DFT results

[DFT-r2SCAN] hexagonal B2 P2 Ti2 W1 in P63/mmc, no. 194, spin-paired calculation: density = 7.19 g/cm³, cohesive energy = 6.16 eV/atom, states at Fermi level = 0.20 per eV per atom
[r2SCAN+rVV10] TlCd2SbTe4 in R-3m: density = 6.38 g/cm³, cohesive energy = 2.56 eV/atom
[DFT-r2SCAN] orthorhombic calcium titanium oxide: density = 4.05 g/cm³, energy above competing phases = -32 meV/atom, cohesive energy = 6.51 eV/atom; vs experiment: density 4 g/cm³ (perovskite, specific gravity)
[DFT-r2SCAN] TiV6Os in Pm-3: density = 8.16 g/cm³, cohesive energy = 5.23 eV/atom, states at Fermi level = 1.18 per eV per atom
[DFT-r2SCAN] hexagonal BaCoO3 (barium cobaltite) in P63/mmc, no. 194: density = 6.60 g/cm³, energy above competing phases = 90 meV/atom, cohesive energy = 5.01 eV/atom, states at Fermi level = 0.72 per eV per atom; vs experiment: BaCoO3 (BaNiO3 type, P63/mmc): density 6.1 g/cm³
[DFT-r2SCAN] Gd2HfOs6 in R-3m: density = 17.18 g/cm³, energy above competing phases = 75 meV/atom, cohesive energy = 7.28 eV/atom, states at Fermi level = 0.74 per eV per atom
[DFT-r2SCAN] rhombohedral calcium silver ruthenium oxide Ca3AgRuO6 in R-3c, no. 167: density = 5.05 g/cm³, energy above competing phases = 32 meV/atom, cohesive energy = 5.14 eV/atom
[DFT-r2SCAN] hexagonal lanthanum gold germanide LaAuGe in P63mc, no. 186: density = 9.46 g/cm³, energy above competing phases = -44 meV/atom, cohesive energy = 4.72 eV/atom, states at Fermi level = 0.19 per eV per atom
[DFT-PBE] tetragonal potassium molybdenum telluride K2MoTe4 in I-42m, no. 121: density = 3.74 g/cm³, energy above competing phases = 182 meV/atom, cohesive energy = 2.96 eV/atom
[r2SCAN+U+rVV10] hexagonal silver tungsten fluoride AgWF8 in P63mc, no. 186: density = 5.37 g/cm³, energy above competing phases = 69 meV/atom
[DFT-r2SCAN] tetragonal Rb-Li-Au compound RbLi2Au2 in I4/mmm, no. 139: density = 6.87 g/cm³, cohesive energy = 2.51 eV/atom, states at Fermi level = 0.38 per eV per atom
[DFT-r2SCAN] ScNi2B2C in I4/mmm: density = 5.43 g/cm³, energy above competing phases = -13 meV/atom, cohesive energy = 6.09 eV/atom, states at Fermi level = 0.54 per eV per atom
[DFT-r2SCAN] YCo4Ni in P6/mmm: density = 7.76 g/cm³, energy above competing phases = 42 meV/atom, cohesive energy = 4.72 eV/atom, states at Fermi level = 0.96 per eV per atom
[r2SCAN+U+rVV10] orthorhombic TlMnCl3 (thallium manganese chloride) in Pnma, no. 62: density = 4.93 g/cm³, energy above competing phases = -23 meV/atom; vs experiment: TlMnCl3 (phase not stated): density 4.856 g/cm³ (298 K, from lattice constants)
[DFT-r2SCAN] orthorhombic copper chromium hafnium sulfide CuCrHfS4 in Imma, no. 74: density = 5.37 g/cm³, energy above competing phases = -24 meV/atom, cohesive energy = 4.91 eV/atom
[DFT-PBE] D019 titanium trialuminide: density = 3.37 g/cm³, energy above competing phases = 85 meV/atom, cohesive energy = 4.21 eV/atom, states at Fermi level = 0.62 per eV per atom; vs experiment: TiAl3 (I4/mmm): density 3.35 g/cm³
[DFT-PBE] rhombohedral AgInS2 (AIS) in R-3m, no. 166: density = 5.85 g/cm³, energy above competing phases = 92 meV/atom, cohesive energy = 3.09 eV/atom, states at Fermi level = 0.06 per eV per atom; vs experiment: AgInS2 (chalcopyrite, I-42d): density 5 g/cm³ (low-temperature form)
[DFT-r2SCAN] tetragonal Tm-In-Sn compound TmIn2Sn in P4/mmm, no. 123: density = 8.78 g/cm³, energy above competing phases = 18 meV/atom, states at Fermi level = 0.42 per eV per atom
[r2SCAN+rVV10] BaAgF6 in P-1: density = 5.33 g/cm³, energy above competing phases = -57 meV/atom, cohesive energy = 3.64 eV/atom
[DFT-r2SCAN] rhombohedral Y-Rh compound Y3Rh2 in R-3, no. 148: density = 6.72 g/cm³, energy above competing phases = 7 meV/atom, cohesive energy = 5.41 eV/atom, states at Fermi level = 0.60 per eV per atom
[DFT-r2SCAN] monoclinic cesium iridium oxide CsIrO4 in C2/c, no. 15: density = 5.10 g/cm³, energy above competing phases = 26 meV/atom
[r2SCAN+U] orthorhombic barium europium nickel oxide BaEu2NiO5 in Immm, no. 71: density = 7.52 g/cm³
[r2SCAN+rVV10] tetragonal cesium gallium chromium fluoride CsGaCrF6 in P41, no. 76: density = 4.35 g/cm³, cohesive energy = 4.39 eV/atom
[r2SCAN+rVV10] orthorhombic Al1 Br2 S1 Tl1 in Immm, no. 71: density = 4.73 g/cm³, energy above competing phases = 55 meV/atom, cohesive energy = 3.53 eV/atom
[DFT-r2SCAN] tetragonal Li-Ca compound Li2Ca in I4/mmm, no. 139: density = 1.05 g/cm³, energy above competing phases = 31 meV/atom, cohesive energy = 1.74 eV/atom, states at Fermi level = 0.69 per eV per atom
[r2SCAN+U+rVV10] monoclinic KFeCl4 (potassium tetrachloroferrate(III)) in C2, no. 5: density = 2.38 g/cm³
[DFT-r2SCAN] ramsdellite manganese dioxide: density = 4.88 g/cm³, energy above competing phases = 9 meV/atom, cohesive energy = 4.97 eV/atom; vs experiment: density 4.83 g/cm³ (ramsdellite, measured specific gravity); MnO2 (phase not stated): cohesive energy 4.5 eV per atom
[DFT-r2SCAN] rhombohedral Cs1 Mg1 N9 in R-3m, no. 166: density = 2.38 g/cm³, cohesive energy = 4.18 eV/atom
[DFT-r2SCAN] hexagonal Fe-Pd compound Fe3Pd in P63/mmc, no. 194: density = 8.67 g/cm³, cohesive energy = 4.46 eV/atom, states at Fermi level = 0.81 per eV per atom
[DFT-r2SCAN] cubic Ge (germanium) in F-43m, no. 216: density = 5.09 g/cm³, cohesive energy = 3.71 eV/atom, states at Fermi level = 0.165 per eV per atom; vs experiment: Ge (diamond, Fd-3m): density 5.3 g/cm³ (300 K), cohesive energy 3.9 eV per atom
[DFT-PBE] tetragonal cesium copper fluoride CsCuF4 in I4/mcm, no. 140: density = 3.49 g/cm³, energy above competing phases = -30 meV/atom, cohesive energy = 3.43 eV/atom
[r2SCAN+rVV10] Tl2Cd3Se4 in Ibam: density = 6.92 g/cm³, cohesive energy = 2.74 eV/atom